Simulation summary

SevenNet-0+D3(BJ) (machine-learned potential) run on ZrHf2SiO8 [Pm] finished: volume = 11 Å^3/atom